First-principles data

amorphous Ga-Zn oxide (Ga:Zn = 2:1), O atom (bonded to 1 Ga and 2 Zn; 3.88 Å from the defect) at an O vacancy holding one H (charge -1; as H on metal; the missing O was bonded to 2 Ga and 1 Zn; nearest metals Ga at 1.8 Å, Ga at 1.9 Å, Ga at 3.1 Å, Ga at 3.1 Å and Zn at 3.3 Å) by r2SCAN (remark: not checked against measurements; a learned potential made the glass; metals trap two of the electrons; without the cell's charged background, about 0.2 eV higher per unit of positive charge; with the core hole its sign may differ) -> initial-state O 1s binding-energy shift (relative to its element's mean in the defect-free film) -0.35 eV, initial-state O 1s binding-energy shift (relative to the same atom without the defect) -0.11 eV
amorphous mixed oxide of indium, gallium and zinc in the atomic proportions 2:3:1, O atom (bonded to 2 In and 1 Ga; 3.11 Å from the defect) at interstitial H (charge -1; as H on metal; nearest metals Zn at 1.7 Å, Zn at 2.0 Å, In at 2.4 Å, In at 2.8 Å and Ga at 3.6 Å) by r2SCAN (remark: not checked against measurements; a learned potential made the glass; usually not the lowest form at this charge; includes a lasting rearrangement of the glass; without the cell's charged background, about 0.2 eV higher per unit of positive charge; with the core hole its sign may differ) -> initial-state O 1s binding-energy shift (relative to its element's mean in the defect-free film) 0.10 eV, initial-state O 1s binding-energy shift (relative to the same atom without the defect) 0.27 eV
amorphous mixed oxide of indium, gallium and zinc in the atomic proportions 1:4:1, O atom (bonded to 2 In, 1 Ga and 1 Zn; 2.84 Å from the defect) at an O vacancy (charge 0; the missing O was bonded to 3 In and 1 Ga; nearest metals Ga at 1.6 Å, In at 1.8 Å, In at 2.6 Å, In at 2.7 Å and Ga at 3.2 Å) by r2SCAN (remark: not checked against measurements; a learned potential made the glass; with the core hole its sign may differ) -> initial-state O 1s binding-energy shift (relative to its element's mean in the defect-free film) 0.44 eV, initial-state O 1s binding-energy shift (relative to the same atom without the defect) 0.22 eV
amorphous In-Ga-Zn oxide (In:Ga:Zn = 3:2:1), O atom (bonded to 1 In and 2 Ga; 3.91 Å from the defect) at interstitial H (charge +1; as a hydroxyl; nearest metals Ga at 2.4 Å, Zn at 2.4 Å, Zn at 2.6 Å, In at 2.6 Å and In at 2.7 Å) by r2SCAN (remark: not checked against measurements; a learned potential made the glass; without the cell's charged background, about 0.2 eV higher per unit of positive charge; with the core hole its sign may differ) -> initial-state O 1s binding-energy shift (relative to its element's mean in the defect-free film) -0.40 eV, initial-state O 1s binding-energy shift (relative to the same atom without the defect) 0.10 eV